Calculated properties

Calculations on the reaction O-H* + HfCp2Me2 → O-Hf(C5H5)2Me* + CH4 (HfCp2Me2 = bis(cyclopentadienyl)dimethylhafnium) on SiOCH model surface of methylated a-SiO2 (2.8 Si-CH3/nm², 1.4 OH/nm²) (lateral cell area 1.45 nm², under 10 Pa of gas) with transition-state theory on optB88-vdW//r2SCAN+rVV10 (remark: r2SCAN+rVV10 missed its lab check on sticking probabilities; one patch of a glass that a learned potential made; the slab may have a lower form) yield a base-10 logarithm of the per-site net rate in s⁻¹ at 150 °C, assuming no competing reactions of 2.8, a base-10 logarithm of the per-site net rate in s⁻¹ at 250 °C, assuming no competing reactions of 1.7, a base-10 logarithm of the per-site net rate in s⁻¹ at 350 °C, assuming no competing reactions of 1.0 and a base-10 logarithm of the per-site net rate in s⁻¹ at 450 °C, assuming no competing reactions of 0.4.